DFT results

monoclinic Mg₂Zn₂STe₂Se (Pm)
functional: DFT-PBEsol
me*: 0.14 m₀

orthorhombic Ru₄NiPdAl₄ (Amm2), uniaxial ε_[001] = -1.5%, ε⊥ = 0
functional: DFT (r2SCAN)
density of states N(E) averaged over approximately EF ± 0.2 eV: 0.975 states/eV per atom
strain energy: 2.615 meV/atom
uniaxial stress (tension positive): -4.420 GPa

tetragonal Ti₃InGa₂ (P4/mmm)
functional: DFT-PBEsol
computed energy band gap: 0.00 eV

BaSrCu2Si2 (P-3m1), on the lattice of BaCaCu2Si2
functional: r2SCAN+SOC
computed energy band gap: 0.00 eV

tetragonal Cs₂ScCl₅ (P4/mmm)
functional: N12-SX
computed energy band gap: 5.05 eV

tetragonal LaZnSn₂ (P4/nmm)
functional: DFT (r2SCAN)
bulk modulus B: 59 GPa

tetragonal scandium niobate (ScNbO₄) (I4₁/a)
functional: DFT-PBEsol
remark: doubtful: the cell is unstable against strain in DFT
single-crystal elastic constant C11: 337.8 GPa
single-crystal elastic constant C12: 138.0 GPa
single-crystal elastic constant C13: 70.55 GPa
single-crystal elastic constant C33: 249.6 GPa
single-crystal elastic constant C44: 18.11 GPa

In3Al2GaSb6 (P31m), +1.5% biaxial strain in the (0001) plane
functional: SevenNet-0 (machine-learned potential)
mean atomic volume: 33.8 Å3/atom

cubic VWNbRu (F4̄3m), in the VWMoRu lattice
functional: DFT-PBEsol
density of states N(E) averaged over approximately EF ± 0.2 eV: 0.666 states/eV per atom

tetragonal BiSO (I4/mmm)
functional: hybrid DFT (HSE06)
me*: 0.34 m₀

InSnSb (P3m1), +1.5% uniaxial strain along [0001]
functional: DFT (LDA)
density of states N(E) averaged over approximately EF ± 0.2 eV: 0.389 states/eV per atom
⟨vF⟩: 9.246 10⁵ m/s
uniaxial stress (tension positive): 0.383 GPa

tetragonal LaPt₂Au (P4/mmm)
functional: r2SCAN+D3(BJ)-ATM+SOC
density of states N(E) averaged over approximately EF ± 0.2 eV: 0.331 states/eV per atom
⟨vF⟩: 3.702 10⁵ m/s

tetragonal Y₂LuInO (P4/mmm), at 15 GPa
functional: hybrid DFT (HSE06)
minimum optical phonon frequency ω_min at the Γ point (imaginary modes negative): 124.0 1/cm

CsCl-type CoFe, -1% isotropic strain within the (111) plane
functional: DFT (r2SCAN)
cell parameter a: 2.824 angstrom
crystal density: 8.466 g/cm³
average distance from each atom to its closest neighbor: 2.437 angstrom
minimum first-shell distance around Fe: 2.437 angstrom
longest Fe–X distance (X = first-shell neighbor): 2.470 angstrom
relative change in the (111) interplanar spacing: 0.502 %
expt.: unstrained CoFe (wairauite, Pm-3m): density = 8.23 g/cm³ (calculated from X-ray cell); unstrained CoFe (B2, Pm-3m): a = 2.85 Å (298 K)

tetragonal ordered AgIn₂.₅Al₀.₅ (I4/mmm)
functional: DFT-PBEsol
E_f: 0.09 eV atom⁻¹

rhombohedral Mg₂AlIn₃O₈ (R3̄m)
functional: DFT (r2SCAN)
hole effective mass (harmonic mean over directions): 1.349 m₀